Simulation summary

[HSE06] LaYP2 (space group R-3m): computed band gap = 0.0 eV
[rMS-RPBEl] monoclinic As2SSe2 (space group C2/m), under 0.5 GPa pressure: hole mass (harmonic mean over directions) = 0.438 m_e, median energy of the optical transitions = 2.961 eV
[r2SCAN] tetragonal Co9B2Ge4 (space group I-42m), +4.5% axial strain in the [001] direction: density of states within about 0.4 eV of the Fermi level = 0.614 states/eV per atom, spin polarisation near the Fermi level = -35.48 %, largest spin moment on one atom = 0.982 μB, energy relative to the unstrained cell = 14.28 meV/atom, uniaxial stress, positive in tension = 8.993 GPa
[r2SCAN+D3(BJ)] NaC9H7O7 (space group P-1), -1.5% uniaxial strain along [001] (remark: without LO-TO splitting): top optical phonon = 3593 cm-1
[PET-OMAD-S (machine-learned potential)] AgZn5 (space group P4/mmm): volume = 14 Å³/atom
[EAM (force field)] tetragonal PtPd3Ni4 (space group I4/mmm), (001) biaxial strain, ε = +1.5%: volume = 13 Å³/atom
[GFN1-xTB (tight binding)] cubic titanium(IV) carbide: longitudinal speed of sound in a polycrystal = 9.515 km/s, transverse speed of sound in a polycrystal = 5.254 km/s, elastic Debye temperature = 814.4 K; vs experimental value: longitudinal speed of sound 10.03 km/s (298 K), transverse speed of sound 6.1 km/s (ceramic, 96% dense, pulse-echo ultrasonic), Debye temperature 845 K (calorimetric)
[r2SCAN+rVV10] hexagonal Ni3In (space group P6_3/mmc), under 8 GPa pressure: net moment = 0.2 μB/atom